{"formula": "Mn₂FeO₆", "sg": "P1, No. 1", "xc": "r2SCAN+U", "calculated least direct gap [eV]": 0.70}
{"formula": "Na₂ThS₃", "sg": "Immm, No. 71", "xc": "HSEsol", "calculated band gap [eV]": 3.21}